First-principles data

When Ca5Te4S [R-3m] is calculated with r²SCAN+rVV10, the ΔHf is -2.00 eV per atom.

When LiCuMgSnS₄ [No. 82] is calculated with HSE06 hybrid DFT, the ΔHf is -0.95 eV per atom.